gas-phase reaction TiCp(OH)3 → TiCp(OH)2 + OH; PBE0-D3(BJ); initial-state Ti-O bond length for the ligand that is lost: 1.840 Å; total WMBO to the leaving ligand: 0.93; relaxed force constant of the breaking bond: 315 N/m; QTAIM charge of the leaving ligand in the reactant: -0.61 e; electronic bond dissociation energy without fragment relaxation: 436 kJ/mol
Σ51 (551)[1-10] symmetric tilt grain boundary in rock-salt TiN; RPBE (remark: not checked against measurements); work of separation of the interface: 1.86 J/m²
otherwise H-terminated Si(001)-(2×1), reaction SiH3Cl(g) → SiH2Cl* + H* (dissociative adsorption) at the two atoms of one dimer (bare Ge and bare Ge), surface cell area 2.36 nm²; r2SCAN+rVV10 (remark: this method missed its lab check on barriers); activation barrier from the adsorbed state: 0.34 eV; ETS relative to separated reactants: -0.03 eV; Ea,rev: 1.84 eV; effective energy barrier (largest climb from any state to any later state on the path): 0.34 eV
the aqueous oxidation of the Si-Si bond of SiH2-Si on an edge of a ten-atom cage cut from silicon and capped with H, as on a (100) face (a cluster model of silicon) by HO2⁻, 3 further explicit waters, etchant at 1 mol/L, multistep oxidation; PBE0-D3(BJ)/SMD//B3LYP-D4 (remark: this method missed its lab check); ΔG‡ at 25 °C (maximum rise in G from the reactants or any prior minimum): 40.7 kJ/mol; log10 of the Eyring rate constant per bond (s⁻¹) at 25 °C and 1 M etchant: 5.7
Ge–O bond scission in GeCl3-OGeH3, a molecular model of GeO2, via acidic hydrolysis with H3O⁺ in water, 1 M etchant, 3 more waters treated explicitly, associative channel; ωB97M-V/SMD//B3LYP-D4 (remark: this method missed its lab check); gas-phase electronic energy term in the Gibbs free energy barrier ΔG‡ at 25 °C: -3.1 kJ/mol; contribution of implicit solvation to the free energy of activation at 25 °C: 0.6 kJ/mol; zero-point vibrational energy (ZPVE) contribution to the Gibbs energy of activation at 25 °C: 7.8 kJ/mol; finite-temperature enthalpy correction to the Gibbs free energy barrier (without ZPVE) at 25 °C: -4.9 kJ/mol; entropy term (-TΔS) of the free energy barrier at 25 °C: 66.3 kJ/mol
famatinite Cu3SbS4, r²SCAN geometry; GGA-PBEsol (remark: it has a gap, or nearly one, in some functional, so may be no metal); ballistic conductance per unit area across the (001) plane: 0.0924 ×10¹⁵ S/m²; ballistic conductance per unit area across the (100) plane: 0.109 ×10¹⁵ S/m²; ballistic conductance per unit area across the (110) plane: 0.111 ×10¹⁵ S/m²; ballistic conductance per unit area across the (101) plane: 0.106 ×10¹⁵ S/m²; ballistic conductance per unit area across the (111) plane: 0.108 ×10¹⁵ S/m²
low-density a-InGaZnO4 (ρ = 5.53 g/cm³), O atom (bonded to 2 In and 2 Zn; 2.72 Å from the defect) at interstitial H (charge -1; as H on metal; nearest metals Zn at 1.6 Å, Zn at 1.7 Å, Zn at 2.9 Å, Zn at 3.1 Å and In at 3.3 Å); r²SCAN (remark: not checked against measurements; a learned potential made the glass; usually not the lowest form at this charge; without the cell's charged background, about 0.2 eV higher per unit of positive charge; with the core hole its sign may differ); initial-state oxygen 1s core-electron binding energy minus its mean value in the film without defects: 0.28 eV; initial-state O 1s core-level binding energy shift relative to the same atom in the defect-free structure: -0.23 eV
oxygen vacancy in 1:1:4 amorphous In-Ga-Zn oxide (In:Ga:Zn cation ratio), structure 6, 156 atoms per cell, EF = EC, μ = ½E(O2); HISS (remark: a learned potential made the glass; not checked against measurements); defect formation energy at the lowest-energy site, q = +2: 2.90 eV; defect formation energy at the lowest-energy site, q = 0: 3.11 eV
copper (space group Fm-3m, cubic), fully relaxed (111)[11-2] shear deformation; r²SCAN; strain perpendicular to the slip plane at a shear strain of 1.4%: 0.0 %; strain perpendicular to the slip plane at a shear strain of 3.5%: 0.0 %; strain perpendicular to the slip plane at a shear strain of 7%: 0.1 %; strain perpendicular to the slip plane at a shear strain of 10.5%: 0.2 %; strain perpendicular to the slip plane at a shear strain of 12.2%: 0.3 %; strain perpendicular to the slip plane at a shear strain of 14%: 0.3 %
a free-standing (001) film of 6 cation layers cut from tetragonal (P42/nmc) Hf0.5Zr0.5O2, indexed on a 3.6 × 3.6 × 5.2 Å cell, Hf and Zr in alternate planes, with 2 × (O replaced by NH) on each face per 26 Å² cell; LDA on r2SCAN+rVV10 geometries (remark: not checked against measurements); energy of the uncleaved crystal above the bulk monoclinic phase (space group P21/c): 84.5 meV per cation
SiH2SiH2 adsorbed on Si-terminated tetragonal MoSi2(112); rev-vdW-DF2 (remark: some starts fell apart, so it may be short-lived); d_min(Si_ads-Si_surf): 2.38 Å; Si–H bond distance in the adsorbate: 1.50 Å; adsorbate Si–Si bond length: 2.40 Å
cluster of 4 Pt atoms on the clean Ta termination of θ-TaN(0001), lowest-energy 2D structure, lying flat; GGA-PBEsol; shortest Pt-Pt distance in the cluster: 2.80 Å; minimum distance to surface Ta atoms: 2.52 Å; Q_Bader of the cluster: -3.31 e; net Hirshfeld spin moment of the cluster: 0.0 Bohr magnetons; metal–support adhesion energy of the whole cluster, with the free cluster held in its adsorbed shape (positive if bound): 24.00 eV
gaseous WO2H2, name: dihydridodioxotungsten; ωB97M-V//ωB97X-D3(BJ); energy of the relaxed cation relative to the cation at the neutral geometry: -0.15 eV; ΔE_relax (anion, neutral geometry → anion geometry): -0.37 eV
amorphous In-Ga-Zn oxide (In:Ga:Zn = 2:1:1), Zn atom (neighbours O at 1.92, 1.99, 2.02 and 2.19 Å; nearest metal Zn at 2.88 Å; 1.98 Å from the defect) at an O vacancy (charge +1; the missing O was bonded to 2 In and 2 Zn; nearest metals Zn at 1.9 Å, Zn at 2.0 Å, In at 2.4 Å, In at 2.5 Å and Ga at 3.3 Å); HSE06 on r2SCAN geometries (remark: a learned potential made the glass; it may ionize in a larger cell; this form is never the stable one in HSE06); s contribution to the local spin moment in the PAW sphere: 0.017 electrons; p component of the local spin magnetization in the PAW sphere: 0.012 electrons; nd↑ − nd↓ in the atom's PAW sphere: 0.006 electrons
SiH2(NHtBu)2 adsorbed on amorphous HfO2 with 6.7 OH per nm², coverage 0.42 per nm², intact; rev-vdW-DF2//r2SCAN+rVV10 (remark: not checked against measurements; one small patch, and a learned potential made the glass); E_ads (negative for stable adsorption): -1.06 eV
Ni(CH2CHCH2) adsorbed on Al/Ni-terminated NiAl(110) precovered with 12.8 Al per nm², 0.94 nm² cell; r2SCAN+rVV10//rev-vdW-DF2 (remark: the same calculation in rev-vdW-DF2 missed its lab check on clean surfaces); E_form (ref. Ni(s), CH4(g), H2(g)): 1.91 eV